Calculated properties

When N occupying the oxygen site in underdense a-InGaZnO<sub>4</sub> (ρ = 4.75 g cm⁻³) (O site originally coordinated by Ga (1.84 Å) and two In (2.04 and 2.11 Å)) is calculated with DD-PBE0 (remark: a learned potential made the glass; not checked against measurements, and a related check on crystals missed; a single hole may be bound too weakly; one site in one model), the effective correlation energy U is -0.30 eV.
We ran G0W0@ωB97X-D3(BJ)//ωB97X-D3(BJ) on gaseous SbMe2(tBu) (name: (tert-butyl)dimethylantimony) (remark: not checked against measurements) and found that its binding energy of occupied level 14 (counted from the highest, with levels of like energy grouped) is 22.5 eV and its binding energy of occupied level 15 (counted from the highest, with levels of like energy grouped) is 25.2 eV.
When P42/nmc tetragonal ZrO<sub>2</sub> containing 3.12% calcium and 3.12% tungsten on the metal sites (zero external stress, random alloy modelled by one Zr<sub>30</sub>CaWO<sub>64</sub> SQS) is calculated with r2SCAN+rVV10, the mean Born effective charge of Ca is 2.52 e, the mean Born effective charge of Zr is 5.45 e, the mean Born effective charge of W is 6.19 e and the mean Born effective charge of O is -2.69 e.
When a complex of substitutional magnesium on the hafnium site and substitutional silicon on the hafnium site in o-hafnium oxide in Pca2<sub>1</sub>, No. 29 (charge -3, spin 1/2, about C1 symmetry, nucleus: Hf with 7 O at 2.08 to 2.21 Å, 3.3 Å from the atom with the most spin) is calculated with DD-PBE0 on HSE06 geometries (remark: the electron may be partly the host's own; the isotropic part lacks core polarization), the isotropic ¹⁷⁷Hf hyperfine coupling a is 8.38 MHz and the axial ¹⁷⁷Hf hyperfine coupling b (A∥ = a + 2b) is 0.65 MHz.
When Pca2₁ HfO<sub>2</sub> with La on 12.5% and Mo on 6.25% of the cation sites (at zero stress, single quasirandom Hf<sub>26</sub>La<sub>4</sub>Mo<sub>2</sub>O<sub>64</sub> supercell without domain walls, tensor axes: 1 long axis, 3 along P (P = 0 in fluorite)) is calculated with LDA (remark: not checked against measurements; uncertain, as one strain is very soft), the piezoelectric constant d33 is -4.1 pm/V, the piezoelectric constant d31 is -3.5 pm/V, the piezoelectric constant d32 is -0.3 pm/V, the piezoelectric constant d15 is -1.3 pm/V and the piezoelectric constant d24 is 10.3 pm/V.
We ran r2SCAN with semicore states on a Zn atom (bonded to 4 O at 1.90 to 2.00 Å) in a-InZnO (In:Zn = 1:2) (sample 6, generated by quenching, no defect introduced) (remark: such values missed their lab check; a learned potential made the glass) and found that its quadrupole coupling C_Q of ⁶⁷Zn is 25.3 MHz.
When the aqueous Si–Ge oxidation reaction between H<sub>2</sub>O<sub>2</sub> and the SiH<sub>2</sub>(GeH<sub>3</sub>)–GeH<sub>3</sub> molecular cluster model of SiGe (2 more waters included explicitly, 1 mol dm⁻³ etchant, oxidation proceeds stepwise) is calculated with ωB97M-V/SMD//B3LYP-D4 (remark: this method missed its lab check; the change with temperature is unreliable; ωB97M-V's barriers for Ge and SiGe are far above those from measured etch rates), the Gibbs energy barrier at 80 °C (largest rise from the reactants or any minimum reached first) is 138.8 kJ/mol and the log10 of the Eyring rate per bond in s⁻¹ (80 °C, 1 mol/L of etchant) is -7.7.
We ran HSE06 on a vacant Si site near the boundary between Si<sub>2</sub>N<sub>2</sub>O and a Si(001) substrate (3.5 Å on the Si side of interface 2, site bonded to 4 Si atoms) (remark: one site in one model; shallow levels aren't counted; a nearby site is lower; a lower state of another sort isn't counted; includes a wider rearrangement of the stack; the carrier is trapped on other atoms nearby; its rebonding leaves an atom further out short of a bond) and found that its stable charge with the Fermi level at the VBM of Si is 1 e and its stable charge with the Fermi level at the CBM of Si is -2 e.